GeSe2 in the amorphous state, reaction Se-Se + HF → Se-F + H-Se of one molecule with one Se-Se bond, at one 2.31 Å bond picked as typical, with the attacked Se bonded to 1 Se and 1 Ge, and the leaving Se to 1 Se and 1 Ge at an angle of 100° to the bond by r2SCAN+rVV10 (remark: barely checked against measurements; a learned potential made the glass; probably about 0.2 eV too low, to judge by coupled cluster on molecules; the attacked bond doesn't fully break) → energy of the transition state with respect to the separated reactants (free molecule and glass) 1.78 eV, E_a (from the molecule's lowest state next to the bond) 2.19 eV
amorphous indium gallium zinc oxide with an atomic ratio of In:Ga:Zn = 1:3:2, Ga atom (bonded to 5 O; to 4 O without the defect; 2.78 Å from the defect) at an O vacancy (charge +2; the missing O was bonded to 1 In, 1 Ga and 1 Zn; nearest metals Zn at 2.4 Å, In at 2.5 Å, Ga at 2.8 Å, Zn at 3.1 Å and Zn at 3.3 Å) by r²SCAN (remark: not checked against measurements; a learned potential made the glass; without the cell's charged background, about 0.2 eV higher per unit of positive charge; with the core hole its sign may differ) → Ga 1s binding energy shift in the initial-state approximation, relative to the Ga mean in the pristine film 0.50 eV, Ga 1s binding energy shift in the initial-state approximation, relative to the same atom without the defect 0.31 eV
Mo(NH)(PF3)3 adsorbed on Mo/N-terminated β-Mo2N(001) by rev-vdW-DF2 (remark: some starts fell apart, so it may be short-lived) → d(Mo_ads–N_surf), shortest 2.09 angstrom, nearest-neighbour distance from adsorbate Mo to surface Mo 2.88 angstrom, d(F_ads–Mo_surf), shortest 2.33 angstrom, d(N_ads–Mo_surf), shortest 2.09 angstrom, longest Mo-P bond length in the adsorbate 2.33 angstrom, longest F-P bond length in the adsorbate 1.71 angstrom
adsorbate-free In2O3(111) (bixbyite), ligand transfer O* + BF3 → O-BF2* + F*, which hands F to a top In atom (originally bonded to 5 O), periodic surface cell, 1.78 nm² in area by rev-vdW-DF2//r2SCAN+rVV10 (remark: not checked against measurements; the ligand ends on another atom) → energy of the product relative to the separated reactants -1.39 eV
gas-phase reaction Ca(mmp)2 → Ca(mmp) + mmp, mmp: 1-methoxy-2-methyl-2-propoxo by r2SCAN-D4//PBE0-D3(BJ) (remark: not checked against measurements) → BDE at 298 K 429.7 kJ/mol
clean Ru(0001) surface, reaction Ru(tmm)(CO)3 → C7H5O3Ru* + H* (by C-H scission; Ru(tmm)(CO)3 = tricarbonyl(trimethylenemethane)ruthenium) at a full inhibitor layer of 1-hexyne (bound by BuCCH → C6H9* + ½ H2; 6.3 per nm²), less one molecule per cell,, 1.57 nm² supercell, gas pressure 10 Pa by transition-state theory on rev-vdW-DF2//r2SCAN+rVV10 (remark: not checked against measurements; assumes that the H is carried off; with estimated vibrations) → log₁₀ of the net reaction rate per surface site (s⁻¹) at 150 °C, side reactions ignored -30.3, log₁₀ of the net reaction rate per surface site (s⁻¹) at 250 °C, side reactions ignored -24.7, log₁₀ of the net reaction rate per surface site (s⁻¹) at 350 °C, side reactions ignored -20.9
amorphous Mo54Si36C10, melt-quenched by GGA-PBEsol (remark: a learned potential made the glass) → typical distance from each C atom to its closest C neighbor 3.12 angstrom, characteristic distance from C to its nearest Si neighbour 2.75 angstrom, characteristic distance from C to its nearest Mo neighbour 2.07 angstrom, typical distance from each Si atom to its closest Si neighbor 2.47 angstrom, characteristic distance from Si to its nearest Mo neighbour 2.46 angstrom, typical distance from each Mo atom to its closest Mo neighbor 2.71 angstrom
scission of surface-bound CCHC into surface-bound CHC and a carbon adatom on Ir(111) by harmonic transition-state theory on r2SCAN+rVV10//rev-vdW-DF2 (remark: the same calculation in rev-vdW-DF2 missed its lab check on barriers) → log10 of the forward rate coefficient in s⁻¹ at 200 °C 1.3, log10 of the forward rate coefficient in s⁻¹ at 300 °C 3.5, log10 of the forward rate coefficient in s⁻¹ at 400 °C 5.0, log10 of the backward rate constant in site⁻¹ s⁻¹ at 300 °C and unit coverages 2.1
gas-phase reaction Zn(acac)2(py) → Zn(acac)2 + pyridine, acac: acetylacetonato, py: pyridine by PBE0-D3(BJ) → Zn-N bond length to the leaving ligand in the reactant 2.110 angstrom, summed Wiberg-Mayer bond order to the departing ligand 0.19, inverse compliance constant of the breaking bond 73 N/m, Bader charge of the leaving ligand in the reactant 0.11 e, electronic bond dissociation energy without fragment relaxation 120 kJ/mol
dissociation of adsorbed SiClF3 into SiClF2* and F* on Si-terminated NbSi2(10-12) by optB88-vdW//rev-vdW-DF2 (remark: not checked against measurements) → reaction energy relative to isolated adsorbed species, without coadsorbate interactions -0.33 eV
tetragonal (P42/nmc) Hf0.5Zr0.5O2 with Al on 12.5% of the cation sites and F on 6.25% of the anion sites, stress-free, one quasi-random Hf14Zr14Al4O60F4 cell by r2SCAN+rVV10 (remark: the tetragonal cell is distorted, and is tetragonal only on average) → mean Al charge state from Bader partitioning, positive for electron loss 2.60 e, mean Hf charge state from Bader partitioning, positive for electron loss 2.73 e, mean Zr charge state from Bader partitioning, positive for electron loss 2.69 e, mean O charge state from Bader partitioning, positive for electron loss -1.38 e, mean F charge state from Bader partitioning, positive for electron loss -0.86 e
elementary step COOH* → CO2* + H* at the N/Ti-terminated (100) surface of TiN by RPBE//rev-vdW-DF2 → activation barrier relative to the adsorbed reactant 1.22 eV